Within PBEsol, Reuss's bound at 300 K, CaPdTl (P-62m, #189) is found to have a Reuss bulk modulus at 300 K by PBEsol of 57 GPa.

LaTcSi3 (I4mm, #107) was studied in PBEsol, Reuss's bound at 300 K, where its Reuss bulk modulus at 300 K by PBEsol equals 109.1 GPa.

Within PBEsol, Reuss's bound at 300 K, Th3As4 (I-43d) is found to have a Reuss bulk modulus at 300 K by PBEsol of 103.7 GPa.

YRh2Si2 (I4/mmm, #139) was studied in PBEsol, Reuss's bound at 300 K, where its Reuss bulk modulus at 300 K by PBEsol equals 161.3 GPa.